surface reaction MoNBr₂(ads) → MoNBr(ads) + Br(ads) on the Mo/N-terminated (001) plane of β-Mo₂N
functional: r²SCAN+rVV10//rev-vdW-DF2
remark: this method puts whole depositions too far uphill
reaction energy for separately adsorbed reactants and products: -0.48 eV

rutile TiO₂ with 2 La_Ti and 2 H_i per 8-f.u. cell, lowest arrangement found, stress-free, space group P1, the ideal rutile cell's axes a ≤ b, single domain at 0 K and fixed strain
functional: PBEsol
remark: the same calculation in r2SCAN+rVV10 missed its lab check; the rutile cell is probably only metastable; the rutile cell is partly reconstructed; functionals disagree on whether it's polar; the cell is polar, so this may be a frozen ferroelectric's response; undoped rutile TiO2 comes out much too soft
c-axis large-signal dielectric constant κ for a ±1 MV/cm field swing: 36.2
P(1 MV/cm) − P(0) along c in the stiffer sense: 2.99 μC/cm2
charged energy density at 1 MV/cm along c, in the less polarisable sense: 1.47 J/cm³
electric polarisation induced by a 1 MV/cm field in the more polarisable sense of the c axis: 3.24 μC/cm2
capacitive energy density at a c-axis field of 1 MV/cm (dielectrically softer polarity): 1.63 J/cm³

CuI + SiH₃ → Cu + SiH₃I abstraction channel in the gas phase
functional: PBE0-D3(BJ)//ωB97X-D3(BJ)
remark: the same calculation in ωB97M-V missed its lab check on transition metals' reaction enthalpies
enthalpy change of the reaction at 298 K: -40.7 kJ mol⁻¹

aqueous conversion of [Zn(C2H4NO2)(H2O)4]⁺ (octahedral, singlet, ligand bound by 1 amine N and 1 carboxyl O) to [Zn(C2H4NO2)(H2O)3]⁺ (trigonal bipyramidal, singlet, ligand bound by 1 amine N and 1 carboxyl O), balanced by liquid water; ligand, in any protonation state: glycinate
functional: PBE0-D3(BJ)/SMD//B3LYP-D4 with no outer waters
remark: not checked against measurements
standard-state Gibbs free energy change (25 °C): 1.2 kJ mol⁻¹

monoanion [Zr(C₂H₄NO₂)(OH)₄]⁻ in water solution, distorted octahedral, singlet, ligand bound by 1 amine N and 1 carboxyl O; ligand, in any protonation state: glycinate
functional: B3LYP-D4/C-PCM with no outer waters
length of the bond between Zr and the carboxyl O of the ligand: 2.243 Å
bond distance between the zirconium centre and the ligand's amine N atom: 2.442 Å
shortest Zr–O(hydroxide) distance: 2.037 Å
max. zirconium–hydroxide bond length r(Zr–OH): 2.059 Å

five-coordinate site of GaF₃(011̄2), reaction Ga* + 3 F* + 3 SiI4(g) → Ga vacancy + GaI3(g) + 3 SiFI3(g) at a top Ga atom (originally bonded to 5 F), 2.01 nm² cell
functional: RPBE//r²SCAN+rVV10
remark: r2SCAN+rVV10 missed its lab check on which materials etch
energy change of the overall reaction per etched atom: -0.85 eV

tetragonal P42/nmc phase of HfO₂ with Al (6.25% of cation sites) and Ti (3.12% of cation sites), charge-balanced by vacancies on 1.56% of the O sublattice, stress-free, one quasi-random Hf29Al2TiO63 cell
functional: r²SCAN+rVV10
remark: this method missed its lab check; the tetragonal cell is distorted, and is tetragonal only on average
ΔE relative to the polar Pca2_1 phase: -2.0 meV per formula unit

bare TiN(100), HfCl4 adsorbed on a full inhibitor layer of 3-hexyne (bound by hexyne → C6H9* + ½ H2; 2.8 per nm²), less one molecule per cell,, 1.78 nm² cell, gas at 10 Pa
functional: transition-state theory on optB88-vdW//r²SCAN+rVV10
remark: not checked against measurements; its electronic state is in doubt; with estimated vibrations
log₁₀ of the equilibrium fractional surface coverage of the undissociated molecule at 250 °C, reactions excluded: 0.0